Calculated properties

According to HSE06 on r2SCAN geometries, an O atom (bonded to 2 Ga and 1 Zn; 2.67 Å from the defect) at interstitial H (charge -1; as H on metal; nearest metals Ga at 1.6 Å, Ga at 2.1 Å, In at 3.1 Å, Ga at 3.3 Å and Ga at 3.4 Å) in amorphous InGaZnO_x (In/Ga/Zn molar ratio 1/4/1) (remark: such values missed their lab check; a learned potential made the glass; usually not the lowest form at this charge; includes a lasting rearrangement of the glass) has an oxygen-17 quadrupolar coupling C_Q of 6.12 MHz.
According to G0W0@ωB97X-D3(BJ)//ωB97X-D3(BJ), gaseous Rh(NO) (name: nitrosylrhodium) (remark: not checked against measurements) has a binding energy of occupied level 1 counted down from the HOMO, degenerate levels counted once of 8.0 eV, a binding energy of occupied level 2 counted down from the HOMO, degenerate levels counted once of 8.0 eV, a binding energy of occupied level 3 counted down from the HOMO, degenerate levels counted once of 9.5 eV, a binding energy of occupied level 4 counted down from the HOMO, degenerate levels counted once of 16.2 eV, a binding energy of occupied level 5 counted down from the HOMO, degenerate levels counted once of 17.2 eV and a binding energy of occupied level 6 counted down from the HOMO, degenerate levels counted once of 21.9 eV.
According to DFT-PBEsol, a supported Zn_3 cluster on 1L HfS2 (1T polytype) (most stable structure located, not reacted with the substrate) (remark: the same calculation in r2SCAN+rVV10 missed its lab check; the flat form isn't level) has an island binding energy per atom with respect to well-separated adatoms (> 0 if bound) of 0.57 eV, an E_(N−1) + E1 − EN (adsorbed clusters and isolated adatom) of 1.18 eV, an E_form per atom (vs. bulk metal) of 0.78 eV and an Eb = (E_slab + n E_atom − E_cluster/slab)/n of 0.80 eV.
According to DD-r2SCAN + one-dimensional multiphonon theory with HSE06 coupling, a substitutional rhodium impurity at the indium site (Rh_In) in bixbyite indium oxide (space group Ia-3) (at the In site with 6 O neighbors (average distance 2.18 Å), spin moment 2 μB in the +2 charge state and 1 μB in the +1 charge state) (remark: the carrier changes its orbital on the way; other routes probably dominate; such values missed their lab check badly, and real capture can be far faster) has an electron capture cross-section σn at room temperature via direct multiphonon emission, defect charge q = +2 before capture of 5.1e-23 cm².
At the PW6B95-D3(BJ)//ωB97X-D3(BJ) level, the product complex of the gas-phase ligand exchange Ir(acac)(CO)2 + TiCl4 → IrCl(CO)2 + Ti(acac)Cl3 (singlet; acac: acetylacetonate) (remark: not checked against measurements) shows a H − H(separated reactants) at 298 K of -96.2 kJ/mol.
According to LAK on r2SCAN geometries, an In atom (with a share of the trapped electrons; neighbours O at 2.15, 2.23, 2.23 and 2.38 Å; nearest metal Ga at 2.70 Å; 1.59 Å from the defect) at an O vacancy with one H 2.5 Å away (charge -1; as H on metal; the missing O was bonded to 2 In, 1 Ga and 1 Zn; the metals nearest to the vacant site are In at 1.6 Å, Ga at 1.7 Å, Zn at 2.3 Å, In at 2.6 Å and In at 3.5 Å) in amorphous InGaZnO_x (In/Ga/Zn molar ratio 2/3/1) (remark: such values missed their lab check, which had only other elements; a learned potential made the glass; metals trap two of the electrons, and in HSE06 such forms are almost never as stable as charge +1) has a ¹¹⁵In C_Q of -250 MHz and an EFG asymmetry parameter η of 0.63.
According to rev-vdW-DF2, an ordered monolayer of the amine C12H27N (R-NH2 → RNH2*, R = dodecyl) on bare Ti(0001) surface (grafting density 3.85 molecules/nm², 2 per simulation cell) (remark: this kind of calculation missed its lab check; r2SCAN+rVV10's magnetism here may be an artefact; such tilts were far too large; without spin, though the layer may be magnetic) has a tail tilt ⟨θ⟩ from the surface normal of 49 °.
According to RPBE on rescaled r2SCAN geometries, the substitutional-interstitial Mn-H pair (Mn on the Ru site) in ruthenium (space group P63/mmc) (supercell size: 96 sites) (remark: not checked against measurements; the functionals find different magnetic states; only an order of magnitude, with no vibrational entropy) has a log10 of the equilibrium association constant K = [XY]/([X][Y]) in dilute solution at 100 °C (pair and free-solute concentrations per host atom) of 2.1 and a log10 of the equilibrium association constant K = [XY]/([X][Y]) in dilute solution at 400 °C (pair and free-solute concentrations per host atom) of 1.7.
At the HSE06 ΔSCF on r2SCAN+rVV10 geometries level, an O atom (in C2CoNO3; bonded to N; accepting an H bond from O) of the adsorbed product of the step Co(CO)3(NO) → Co(CO)2(NO)* + CO on α-cristobalite SiO2(101) surface with 4.9 single silanol groups per nm² (θ = 0.61 nm⁻²) (remark: not checked against measurements; the product may have lower forms) shows an O 1s XPS chemical shift referenced to the O atom bonded to N in the free Co(CO)3(NO) molecule of -1.30 eV.
According to r2SCAN-D4/SMD//B3LYP-D4, the aqueous-phase hydrolysis of the Si-O linkage by H3O⁺ in the Si(OH)2F-OSi(OH)3 cluster representing SiO2 (etchant 1 mol dm⁻³, 1 additional explicit solvent water, associative mechanism) (remark: this method missed its lab check; with so few waters the separated reactants lie too high, so the etchant seems too reactive) has a ΔG of the reactant complex vs. separated reactants (25 °C) of 26.9 kJ/mol, an activation free energy from the separated reactants to the first transition state (Si–O bond formation) at 25 °C of 62.4 kJ/mol, a Gibbs free energy of the first intermediate (adduct) relative to the separated reactants at 25 °C of 61.0 kJ/mol, a ΔG(separated reactants → TS2) at 25 °C (H transfer) of 86.8 kJ/mol, a ΔG(separated reactants → adduct Int2) at 25 °C of 89.2 kJ/mol and a ΔG‡ for H transfer via TS3 measured from the separated reactants at 25 °C of 88.1 kJ/mol.
According to optB88-vdW//rev-vdW-DF2, the reaction 2 Ru(Me-amd)2(CO)2(g) + 3 SiH3CH3(g) → Ru2Si3(s) + 4 CH3NCCH2(g) + 3/2 C2H2(g) + 4 HCN(g) + 4 CO(g) + 27/2 H2(g) (Me-amd: N,N'-dimethylacetamidinate) (remark: this method missed its lab check, putting depositions too far uphill) has a reaction energy from total electronic energies of 20.46 eV, a free energy of reaction, ΔGr, at 200 °C and a partial pressure of 1 bar for each gas of 3.20 eV, a free energy of reaction, ΔGr, at 300 °C and a partial pressure of 1 bar for each gas of 0.22 eV and a free energy of reaction, ΔGr, at 400 °C and a partial pressure of 1 bar for each gas of -2.78 eV.
At the HSE06 on r2SCAN geometries level, a Ga atom (bonded to 5 O; 3.94 Å from the defect) at an O vacancy holding one H (charge +1; as H on metal; the missing O was bonded to 2 In and 1 Ga; nearest metals Ga at 1.7 Å, In at 2.4 Å, In at 2.6 Å, In at 3.3 Å and In at 3.6 Å) in amorphous InGaZnO_x (In/Ga/Zn molar ratio 4/1/1) (remark: such values missed their lab check; a learned potential made the glass) shows a ⁷¹Ga quadrupole coupling C_Q (eQV_zz/h) of -11.4 MHz.
At the r2SCAN with a full core hole level, an O atom (neighbours In at 2.05 Å (which has 6 O), In at 2.10 Å (5 O), In at 2.10 Å (5 O); 2.07 Å from the defect) at an O vacancy (charge +2; the missing O was bonded to 3 In; nearest metals In at 1.8 Å, In at 2.4 Å, In at 2.5 Å, In at 3.2 Å and In at 3.3 Å) in amorphous InGaZnO_x (In/Ga/Zn molar ratio 10/1/1) (convolved with a 1 eV broadening function, energies calibrated on the observed peak of ZnO) (remark: such values missed their lab check; a learned potential made the glass) shows an O K-edge XANES peak energy (peak 5 of 6) of 542.5 eV and an O K-edge XANES peak energy (peak 6 of 6) of 545.9 eV.
According to DFT (r2SCAN), a Zn atom (bonded to 4 O; 2.47 Å from the defect) at an O vacancy holding one H (charge -1; as H on metal; the missing O was bonded to 3 Ga; nearest metals Ga at 1.7 Å, Ga at 1.8 Å, Ga at 2.2 Å, Zn at 2.9 Å and Ga at 3.1 Å) in a-GaZnO (Ga:Zn = 2:1) (remark: such values missed their lab check; a learned potential made the glass; metals trap two of the electrons) has a QCC C_Q for Zn-67 of 28.3 MHz and an EFG asymmetry parameter η of 0.80.
According to r2SCAN+rVV10 on rev-vdW-DF2 geometries, an ordered monolayer of the sulfonic acid C10H5F17O3S (R-SO3H → RSO3* + ½ H2, R = 1H,1H,2H,2H-perfluorodecyl) on bare (110)-oriented RuAl surface (grafting density 2.28 molecules/nm², 2 per simulation cell) (remark: not checked against measurements; r2SCAN+rVV10's magnetism here may be an artefact) has an energy of reaction per attached molecule starting from the unfunctionalised substrate and the gas (negative if downhill) of -2.48 eV and a work function of the unfunctionalized surface of 4.82 eV.
At the RPBE level, interstitial B at the IrAl(110)/O-terminated α-quartz SiO2(0001) interface (A = 1.27 nm² per solute, coincidence lattice of 10:6 surface meshes, azimuthal rotation 0°, SiO2 strained by 1.4% and -0.6%) (remark: not checked against measurements; an idealized interface, with no sites tried inside the SiO2; the partner has distorted) shows a segregation energy at the most stable site, relative to an interstitial site in bulk IrAl (negative = favourable) of -5.12 eV.
According to hybrid DFT (HSE06), a substitutional germanium impurity at the magnesium site (Ge_Mg) in magnesium oxide (space group Fm-3m) (N↑ − N↓ equivalent to 0 μB at q = +2 and 1 μB at q = +1) (remark: one charge is never the lowest (negative U); from an extrapolated curve; such barriers missed their lab check, and real ones can be far lower) has a classical activation energy for electron capture at charge +2, from the CC diagram of 0.00 eV, a non-radiative electron-capture barrier by Marcus theory, starting from charge state +2 of 0.00 eV and a nonradiative hole capture barrier in the Marcus approximation, charge state +1 before capture of 0.82 eV.
According to RPBE on r2SCAN geometries, bismuth diffusing by the vacancy mechanism in titanium nitride (space group Fm-3m) (substitutional on the N site, paired with V_N) (remark: not checked against measurements) has a solute–vacancy binding enthalpy at 0 K (positive when the pair is bound) of 0.28 eV.
According to ωB97M-V on a saddle from the learned potential OrbMol-v2, the gas-phase reaction Si(OCH3)3(CH2CH2CH3) + Si(OH)(OSiH3)3 → Si(OH)(OCH3)2(CH2CH2CH3) + Si(OCH3)(OSiH3)3 (second reactant: a molecular model of a lone silanol; surface modeled: silica) (remark: not checked against measurements; DFT didn't confirm this saddle) has a saddle-point electronic energy relative to the reactant asymptote on the singlet PES (step 2 of 2) of 21.5 kJ/mol.
At the ωB97M-V/SMD//B3LYP-D4 level, the aqueous cleavage of the Si-O bond of Si(C6H5)(OH)2-OSiH3 (a cluster model of a low-k film or a silane's monolayer) by F⁻ (3 further explicit waters, etchant at 1 mol/L, associative path) (remark: this method missed its lab check) shows an activation free energy at 25 °C (largest rise from the reactants or any earlier minimum) of 57.7 kJ/mol, a per-bond log10 TST rate (rate in s⁻¹) for 1 M etchant at T = 25 °C of 2.7 and a per-bond log_10(k_TST/L mol⁻¹ s⁻¹) at 25 °C in the dilute limit of 2.7.
At the DFT (r2SCAN) level, rock salt Zn0.67Mg0.33O with Al on 12.5% of the cation sites and compensating vacancies on 6.25% of the cation sites (stress-free, one quasi-random Zn23Mg16Al6O48 cell) (remark: the same calculation in HSE06 missed its lab check) shows a computed band gap (counting any defect levels) of 2.68 eV.
According to rev-vdW-DF2//r2SCAN+rVV10, the reaction GaCH3(g) → GaCH3* (adsorption of a growth species) on bare AlSb(110) (in-plane supercell area 1.61 nm²) (remark: not checked against measurements) has a reaction energy for adsorption (negative if exothermic) of -1.57 eV.
At the PBEsol on HSE06 geometries level, the vacancy-gallium pair (V_O–Ga_Ti) in rutile titanium dioxide (space group P42/mnm) (charge 0, spin 1/2, about C1 symmetry, nucleus: O with 3 Ti at 1.86 to 2.01 Å, 2.01 Å from the atom with the most spin) (remark: the defect's images may have set the spin's place) shows an isotropic hyperfine parameter a for ¹⁷O of 4.23 MHz, an electron–nuclear dipolar coupling constant T for ¹⁷O (A∥ = A_iso + 2T) of -1.95 MHz and a spin density integrated over the atom's Voronoi cell of 0.012 electrons.
At the DFT (r2SCAN) level, an O atom (bonded to 2 In and 1 Ga; 2.71 Å from the defect) at interstitial H (charge -1; as a hydroxyl; nearest metals Zn at 2.4 Å, In at 2.5 Å, Zn at 2.6 Å, Zn at 3.0 Å and In at 3.0 Å) in amorphous In-Ga-Zn oxide (In:Ga:Zn = 2:1:2) (remark: such values missed their lab check; a learned potential made the glass; it may ionize in a larger cell; metals trap two of the electrons, and in HSE06 such forms are almost never as stable as charge +1; includes a lasting rearrangement of the glass) shows an oxygen-17 quadrupolar coupling C_Q of 5.23 MHz and an EFG asymmetry parameter η of 0.33.
At the DFT (LDA) level, an NbOI2-type monolayer of ZrOF2 (in a form with no polar shift, on the polar form's lattice) (remark: not checked against measurements; it has no polar well) shows an energy referenced to the polar configuration of 0.0 meV per 8-atom cell.
At the HISS level, C on O's site with added H near the interface of amorphous SiO2 on amorphous InGaZnO4 (4.0 Å into the amorphous InGaZnO4 from interface 1) (remark: one site in one model; the glass itself may hold the carrier; the passivant doesn't stay bonded at the defect; includes a wider rearrangement of the stack; an unsure charge correction; its depth differs with its charge; the same calculation in HSE06 missed its lab check) shows an ε(+7/+5) − E_VBM, a-InGaZnO4 of 3.07 eV.
At the DFT (r2SCAN) level, an O atom (bonded to 4 In; 2.60 Å from the defect) at an O vacancy (charge 0; the missing O was bonded to 3 In; nearest metals In at 1.6 Å, In at 2.0 Å, In at 2.4 Å, Zn at 3.1 Å and In at 3.5 Å) in a-InZnO (In:Zn = 2:1) (remark: not checked against measurements; a learned potential made the glass; with the core hole its sign may differ) shows an O 1s XPS binding energy shift (initial-state approximation) referenced to the mean of all O sites in the defect-free film of 0.48 eV and an O 1s binding energy shift in the initial-state approximation, relative to the same atom without the defect of 0.53 eV.
According to r2SCAN+rVV10, an isolated Ag adatom on the bare InP(110) surface has a dTS(ad–P), shortest, lowest-barrier hop of 2.52 Å, a saddle-point height over the outermost atom of the clean surface, lowest-energy hopping path of 0.49 Å, a Bader charge at the saddle point of the lowest-barrier hop of 0.01 e and an abs(ms) of the adatom from Hirshfeld partitioning, saddle point of the lowest-barrier hop of 0.27 Bohr magnetons.
According to r2SCAN molecular dynamics, the recoil ejection of SiCl from the surface of Cl-passivated 2×1 Si(100) surface with each dimer atom capped by a single Cl (1.18 nm² cell at 0 K, SiCl group kicked as a whole at 50° from the outward normal and a random open azimuth, 3 Si-Si bonds to the surface, its Si 1.94 Å below the highest atom) (remark: this method missed its lab check on differences between elements' cohesive energies; may be off, as the trajectory didn't conserve energy well; it passes close to another atom; the threshold for a recoil of one of its atoms alone could be quite different) has a threshold recoil energy for ejection of Si as SiCl2 of 8.40 eV.
According to TASK, a vacant O site near the interface of SiO2 on both polar faces of GaN (Ga-face (0001) GaN/a-SiO2 interface 1, 2.5 Å into the SiO2) (remark: one site in one model; a metastable level in HSE06; the same calculation in HSE06 missed its lab check) has an Et − Ev (+1/0), GaN of 0.50 eV.
According to r2SCAN+rVV10, a surface Si atom (bonded to 2 Si and 2 Ti, and to C of the adsorbate; level with the adsorbate-free surface's top heavy atom; one of 2 alike) beside reacted CF (split into C (on Si and Ti) and F (on Ti)) on clean C54-TiSi2(001) (θ = 0.64 nm⁻²) (remark: the thin slab distorts; the surface is metastable, as it has a lower form; other products may be lower) has a shortest Si–Si bond length of 2.44 Å, a maximum Si–Si bond length of 2.53 Å, a Si-Ti bond length (min) of 2.49 Å, a distance from Si to its farthest bonded Ti neighbor of 2.72 Å and a bond length between surface Si and adsorbate C of 1.78 Å.
At the rev-vdW-DF2 level, the reaction NH3* + Br* → NH2* + HBr* on Al-terminated D023-ZrAl3(110) shows a N-H bond length in the transition state (breaking bond) of 1.69 Å, a d(H–Br) at the transition state for the incipient bond of 1.55 Å, a magnitude of the imaginary frequency at the transition state in the rigid-slab approximation of 351 cm⁻¹, a net charge on the adsorbate at the saddle point (Bader partitioning) of -0.85 e and a zero-point energy contribution to the forward activation barrier of -0.16 eV.